Computed values

Rh₂Sb (space group P6₃/mmc, hexagonal) by DFT-PBEsol -> density of states within about 0.2 eV of the Fermi energy 0.965 states/eV per atom, polarization-averaged intraband plasma energy 4.818 eV, bare in-plane plasma frequency ω_p,ab 5.131 eV, free-carrier plasma energy in the c direction 4.120 eV, bulk resistivity × MFP, directional mean 10.73 10⁻¹⁶ Ω m², ρ_0λ within the basal plane 10.12 10⁻¹⁶ Ω m²
Bi₂TlO₄F (space group C2/m, monoclinic), using the Bi₂InO₄F cell parameters by DFT-r2SCAN -> static dielectric constant 33.9
Ga₃AlN₃As (space group Cm, monoclinic) by HISS (remark: doubtful) -> calculated bandgap 0.62 eV
GaAlB₂N₄ (space group R3m, rhombohedral), +0.5% (0001) biaxial strain by PET-OMAD-S (machine-learned potential) -> Tr(κ_L)/3 at 300 K 28.79 W/mK, κ_L perpendicular to c at 300 K 34.86 W/mK, average lattice thermal conductivity of the isotopically pure crystal at 300 K 29.75 W/mK
LuCoC₂ (space group Amm2, orthorhombic), +1.5% [001]/[010] shear strain by DFT-HSE06 -> lowest zone-centre optic mode frequency (negative when imaginary) 163.8 cm^-1
SrBi2O4 (space group C2/m), +0.75% biaxial strain in the (100) plane by r2SCAN+D3(BJ) -> first-shell Bi bond distance (max.) 2.288 Å
CuRh₂Pt (space group I4/mmm, tetragonal) by DFT-PBEsol -> lowest zone-centre optic mode frequency (negative when imaginary) 168.3 cm^-1, e-ph resistivity at 300 K (I ∥ ab) 9.488 uOhm cm, phonon-induced electrical resistivity in the c direction at 300 K 24.75 uOhm cm, electron-phonon coupling parameter 0.215, electron mean free path (EMFP) at 300 K 9.754 nm
HfNbRuZn (space group I4/mmm) by DFT-r2SCAN -> average volume per atom 16.6 Å³ per atom
CdAl2SeTe3 (space group P1) by PET-OMat-S (machine-learned potential) (remark: without LO-TO splitting) -> maximum zone-center phonon frequency (no LO-TO splitting) 334 cm^-1
In2AlP2As (space group P3m1), -4.5% biaxial strain in the (0001) plane by PET-MAD-S 1.6 (machine-learned potential) -> Tr(κ_L)/3 at 300 K 30.64 W/mK, κ_L perpendicular to c at 300 K 32.46 W/mK, c-axis lattice thermal conductivity at 300 K 27.01 W/mK, average lattice thermal conductivity of the isotopically pure crystal at 300 K 30.73 W/mK
Bi2Te3-type In₂Te₃, uniaxial strain ε = +2.4% along [0001] by HSE06+D3(BJ) -> calculated bandgap 0.00 eV; vs observed: unstrained In2Te3 (α, F-43m): band gap 1.1 eV (298 K)
Y₃ZnGa₃Ge₂ (space group P6̄2m, hexagonal) by DFT-PBEsol -> average volume per atom 19.4 Å³ per atom